Computed values

DFT-PBEsol run on Ga3NPAs (Cm) finished: average volume per atom = 17 Å³/atom
PET-MAD-S 1.6 (machine-learned potential) run on Fr2NbSeI3Cl2 (Cm) finished: average volume per atom = 39 Å³/atom